Crystal; Case; Method; Remark; Result
α-cristobalite SiO2(101) with 4.9 single silanols per nm²; etch step (*O)3Si(OH) + SF4(g) → (*O)3SiF + SF3(OH)(g) (SF4 replacing OH), 1.63 nm² cell; rev-vdW-DF2//r2SCAN+rVV10; r2SCAN+rVV10 missed its lab check on barriers; "ΔE‡ relative to the adsorbed state 0.78 eV; energy of the transition state relative to the isolated reactants 0.40 eV; reverse barrier from the adsorbed products 0.84 eV; overall energy barrier, desorption included (largest energy rise from any state to any later state) 0.78 eV"
Cl-covered Si(001)-2×1; reaction SiH3(g) + Cl* → SiH3Cl(g) (abstraction by a radical) at a surface Si atom, 2.36 nm² cell; RPBE//r2SCAN+rVV10; "r2SCAN+rVV10 missed its lab check on barriers; a barrierless path may exist"; "transition-state energy relative to the adsorbed state 0.14 eV; apparent activation energy (TS relative to the separated reactants) 0.20 eV; reverse barrier from the adsorbed products 0.78 eV; overall activation energy, largest rise from any state to a later one, with desorption included 0.20 eV"